Computed values

According to LAK, trigonal ordered CoTa2.5Nb0.5S6 (space group P321) (remark: doubtful: it includes the strain energy of another functional's geometry) has a mixing enthalpy with respect to P6322 CoTa3S6 and P6322 CoNb3S6 of -1.508 meV per atom. According to LAK, trigonal ordered CoTa0.5Nb2.5S6 (space group P321) (remark: doubtful: it includes the strain energy of another functional's geometry) has a mixing enthalpy with respect to P6322 CoTa3S6 and P6322 CoNb3S6 of 1.300 meV per atom.